{"formula": "VTi2Si3C6", "sg": "P3m1, no. 156", "case": "uniaxially strained by -2% along [11-20]", "xc": "r²SCAN", "average DOS within approximately ±0.4 eV of the Fermi level [states/eV per atom]": 0.271, "total energy per atom referenced to zero strain [meV atom⁻¹]": 4.866, "uniaxial normal stress (compression negative) [GPa]": -6.783}
{"formula": "SrCr2O5", "sg": "P2_1/m, no. 11", "case": "same cell size and shape as SrV2O5", "xc": "r²SCAN", "average DOS within approximately ±0.4 eV of the Fermi level [states/eV per atom]": 0.312, "spin polarisation of the electronic states near the Fermi level [%]": 50.01, "largest atomic spin magnetic moment [Bohr magnetons]": 1.811}
{"formula": "Pb4Si7C", "sg": "P3m1", "xc": "PBEsol", "average DOS within approximately ±0.4 eV of the Fermi level [states/eV per atom]": 0.231}
{"formula": "TaWZr2S8", "sg": "P3m1", "xc": "r²SCAN+D3(BJ)", "average DOS within approximately ±0.4 eV of the Fermi level [states/eV per atom]": 0.316}
{"formula": "Ba3SrNi2As2O12", "sg": "P-4m2, no. 115", "xc": "r²SCAN", "remark": "doubtful: a missing or small moment may come from starting with too little spin, or none", "average DOS within approximately ±0.4 eV of the Fermi level [states/eV per atom]": 0.336}
{"formula": "Ga2Al6N4Sb3As", "sg": "Cm, no. 8", "case": "uniaxially strained by +4.5% along [010]", "xc": "PBEsol", "average DOS within approximately ±0.4 eV of the Fermi level [states/eV per atom]": 0.224, "total energy per atom referenced to zero strain [meV atom⁻¹]": 9.188, "uniaxial normal stress (compression negative) [GPa]": 3.679}
{"formula": "La3Zr3Pd8", "sg": "R3, no. 146", "case": "same cell size and shape as La3Y3Pd8", "xc": "r²SCAN", "average DOS within approximately ±0.4 eV of the Fermi level [states/eV per atom]": 0.661}
{"formula": "YZr4O10", "sg": "I4/m, no. 87", "xc": "PBEsol", "average DOS within approximately ±0.4 eV of the Fermi level [states/eV per atom]": 0.511}
{"formula": "La2Pt", "sg": "Pnma, no. 62", "xc": "SG4", "average DOS within approximately ±0.4 eV of the Fermi level [states/eV per atom]": 1.021}
{"formula": "MoNi9Sb2", "sg": "P4/mmm, no. 123", "xc": "r²SCAN", "average DOS within approximately ±0.4 eV of the Fermi level [states/eV per atom]": 0.923}
{"formula": "HfTiPd2Ni2Al2", "sg": "Pmn21", "case": "+2% biaxial strain in the (001) plane", "xc": "vdW-DF2", "average DOS within approximately ±0.4 eV of the Fermi level [states/eV per atom]": 0.708}
{"formula": "HfZr3Pb2As2", "sg": "P-3m1, no. 164", "case": "ordering with P-3m1 symmetry, 17% of pairs unlike", "xc": "HSE06", "average DOS within approximately ±0.4 eV of the Fermi level [states/eV per atom]": 0.599}
{"formula": "MnAg5Al", "sg": "P4/mmm, no. 123", "xc": "TM", "average DOS within approximately ±0.4 eV of the Fermi level [states/eV per atom]": 0.412, "largest atomic spin magnetic moment [Bohr magnetons]": 4.141}
{"formula": "NiCoSi4", "sg": "R-3m", "case": "on the lattice of IrCoSi4", "xc": "rSCAN", "average DOS within approximately ±0.4 eV of the Fermi level [states/eV per atom]": 0.233}
{"formula": "Au9Zn2Cu", "sg": "Cmmm", "xc": "r²SCAN+rVV10", "average DOS within approximately ±0.4 eV of the Fermi level [states/eV per atom]": 0.279}
{"formula": "LaCeCu2Ge2", "sg": "P-6m2", "xc": "PBEsol+SOC", "average DOS within approximately ±0.4 eV of the Fermi level [states/eV per atom]": 1.592, "largest atomic spin magnetic moment [Bohr magnetons]": 0.554, "maximum magnitude of the site-projected orbital moment [Bohr magnetons]": 0.337}
{"formula": "IrCr2SbO8", "sg": "Cmmm, no. 65", "case": "uniaxially strained by +1.5% along [001]", "xc": "r²SCAN", "remark": "doubtful", "average DOS within approximately ±0.4 eV of the Fermi level [states/eV per atom]": 0.205, "spin polarisation of the electronic states near the Fermi level [%]": 83.22, "largest atomic spin magnetic moment [Bohr magnetons]": 2.663, "total energy per atom referenced to zero strain [meV atom⁻¹]": 2.865, "uniaxial normal stress (compression negative) [GPa]": 6.030}
{"formula": "ZrNbSe3Te", "sg": "Pm, no. 6", "case": "(001) plane strained biaxially by +3%", "xc": "rVV10", "average DOS within approximately ±0.4 eV of the Fermi level [states/eV per atom]": 0.616, "total energy per atom referenced to zero strain [meV atom⁻¹]": 16.35, "mean in-plane stress σ∥ (positive = tensile) [GPa]": 3.185}
{"formula": "InB5P3As3", "sg": "Cm, no. 8", "xc": "GFN1-xTB (tight binding)", "remark": "doubtful: it relaxed to a cell whose proportions differ from the given one's by over 8%", "average DOS within approximately ±0.4 eV of the Fermi level [states/eV per atom]": 0.219}
{"formula": "CrRuIrGa", "sg": "R3m, no. 160", "xc": "r²SCAN", "remark": "doubtful: the average over energy may be far from the value at the Fermi level itself, and can even change the other way", "average DOS within approximately ±0.4 eV of the Fermi level [states/eV per atom]": 0.277}
{"formula": "Ga2In2B2AsSb5", "sg": "Pmm2", "case": "at 1.5 GPa", "xc": "PBEsol", "average DOS within approximately ±0.4 eV of the Fermi level [states/eV per atom]": 0.072}
{"formula": "BaLuP2O8", "sg": "P-3m1, no. 164", "case": "(0001) plane strained biaxially by -2%", "xc": "r²SCAN", "average DOS within approximately ±0.4 eV of the Fermi level [states/eV per atom]": 0.755, "total energy per atom referenced to zero strain [meV atom⁻¹]": 6.044, "mean in-plane stress σ∥ (positive = tensile) [GPa]": -3.180}
{"formula": "BaMg2LaFe", "sg": "Imma, no. 74", "case": "C2/m-type ordering", "xc": "PBEsol", "average DOS within approximately ±0.4 eV of the Fermi level [states/eV per atom]": 0.778, "E − E(P4/mmm ordering) [meV atom⁻¹]": 36.05}
{"formula": "ordered Zr0.5Ti2.5O4", "sg": "Cmmm, no. 65", "xc": "OFR2", "average DOS within approximately ±0.4 eV of the Fermi level [states/eV per atom]": 0.387}